Simulation summary

Crystal & Space group & System & Method & Density of states within about 0.4 eV of the Fermi level [states/eV per atom] \\
\hline
hexagonal YIr6Ge3Si & #187 & - & r2SCAN & 0.335 \\
tetragonal In5GaS8 & #82 & neutral S vacancy (next to 4 In), supercell size: 28 atoms & rev-vdW-DF2 & 0.188 \\
hexagonal Ta2PdAl3 & #194 & - & PBEsol & 0.389 \\
CoNiSi & Pnma & - & HSE06 & 0.529 \\
rhombohedral Ca2Pd3Si & #166 & - & HISS & 0.217 \\
tetragonal Ta4WRu3 & #139 & neutral Ta vacancy, supercell size: 32 atoms & HSE06 & 0.353 \\
D022 VAl3 & #139 & - & BLYP & 0.281 \\
hexagonal Au4Ag7 & #187 & Au-site Cd (11-fold site), 1 of 16 replaced & PBEsol & 0.288 \\